Q: What does HSE06 give for Sn on the As site in zinc-blende gallium arsenide in F-43m (q = +1, 2 unpaired spins) (remark: rough, as its electronic state depends on the k-points)?
A: The nearest-neighbor Sn–Ga distance is 2.60 Å, the radial force constant of the shortest Sn–Ga pair is 6.6 eV/Å², the tin–gallium separation for the 2nd through 4th closest neighboring gallium atoms is 2.62 Å and the radial force constant k_r between Sn and each of the 2nd to 4th closest neighbouring Ga atoms is 4.3 eV/Å².